First-principles data

Task: estimate the r2SCAN+rVV10 shifted to the HSE06 gap result for Cl8 Sr1 Th1 Tl2 [Pmmm].
Answer: index of refraction for a-polarized light (589 nm) 1.90, real part of the refractive index for E ∥ b at 589 nm 1.96 and refractive index along the c axis at 589 nm 1.93

Task: estimate the r2SCAN+rVV10 shifted to the HSE06 gap result for Cl5 Ga1 K4 [I4/m].
Answer: real part of the refractive index at 589 nm with the electric field perpendicular to c 1.71 and refractive index along the c axis at 589 nm 1.75

Task: estimate the r2SCAN shifted to the HSE06 gap result for Ca1 F5 Sc1 [Immm].
Answer: index of refraction for a-polarized light (589 nm) 1.41, real part of the refractive index for E ∥ b at 589 nm 1.41 and refractive index along the c axis at 589 nm 1.44

As measured, CrO(OH) (phase not stated) has a refractive index of 2.155 (at 589 nm, in the basal plane) and a refractive index of 1.975 (at 589 nm, along c).
Q: What does r2SCAN+U+rVV10 shifted to the HSE06 gap give for CrO(OH) [R3m]?
A: The real part of the refractive index at 589 nm with the electric field perpendicular to c is 2.03 and the refractive index along the c axis at 589 nm is 1.97.

Q: What does r2SCAN+rVV10 shifted to the HSE06 gap give for C5H4N4O [C2/c]?
A: The real part of the refractive index for E ∥ b at 589 nm is 1.70, the 589 nm index of refraction with vibration direction approximately normal to (100) is 1.89 and the n at 589 nm along the indicatrix axis 5° from the crystallographic c axis is 2.12.

Q: What does r2SCAN+rVV10 shifted to the HSE06 gap give for C4H16ClN8NpO6 [C2/c]?
A: The n at 589 nm along the indicatrix axis 36° from the crystallographic c axis is 1.59, the real part of the refractive index for E ∥ b at 589 nm is 1.60 and the n (λ = 589 nm, E at 47° to a) is 1.69.

Task: estimate the r2SCAN+rVV10 shifted to the HSE06 gap result for KZn2TlSb2 [P-3m1].
Answer: real part of the refractive index at 589 nm with the electric field perpendicular to c 4.84 and refractive index along the c axis at 589 nm 3.50

Q: What does r2SCAN shifted to the HSE06 gap give for Ga1 O7 Sb1 Y2 [Imma]?
A: The index of refraction for a-polarized light (589 nm) is 1.99, the real part of the refractive index for E ∥ b at 589 nm is 1.96 and the refractive index along the c axis at 589 nm is 1.98.

Task: estimate the r2SCAN shifted to the HSE06 gap result for Cu2 Ge1 S3 [Cmc21].
Answer: index of refraction for a-polarized light (589 nm) 3.47, real part of the refractive index for E ∥ b at 589 nm 3.46 and refractive index along the c axis at 589 nm 3.67

Task: estimate the r2SCAN+rVV10 shifted to the HSE06 gap result for Au1 Cl3 Rb4 [Cmmm].
Answer: index of refraction for a-polarized light (589 nm) 1.76, real part of the refractive index for E ∥ b at 589 nm 1.76 and refractive index along the c axis at 589 nm 1.78

Task: estimate the r2SCAN+U shifted to the HSE06 gap result for Tm3U2O10 [C2/m].
Answer: n at 589 nm along the indicatrix axis 56° from the crystallographic c axis 1.93, real part of the refractive index for E ∥ b at 589 nm 2.11 and n (λ = 589 nm, E at 13° to a) 2.40

Task: estimate the r2SCAN shifted to the HSE06 gap result for Cu2 Ge1 Mn1 Se4 [Pmn21].
Answer: index of refraction for a-polarized light (589 nm) 2.94, real part of the refractive index for E ∥ b at 589 nm 3.21 and refractive index along the c axis at 589 nm 3.37